First-principles data

Within a fit to the RPA's screening (on r2SCAN's bands), orthorhombic Al₂TaVN₄ (space group Pmmn) is found to have an inverse range of the screening of 1.51 Å⁻¹.

Within a fit to the RPA's screening (on r2SCAN's bands), tetragonal NaAlTe₂ (space group I4/mcm) is found to have an inverse range of the screening of 1.13 Å⁻¹.

monoclinic Rb₂Ge₂S₅ (space group C2/c) was studied in a fit to the RPA's screening (on r2SCAN's bands), where its inverse range of the screening equals 1.20 Å⁻¹.

Within a fit to the RPA's screening (on r2SCAN's bands), orthorhombic HgCd₂Se₂S (space group Cmc2₁) is found to have an inverse range of the screening of 1.18 Å⁻¹.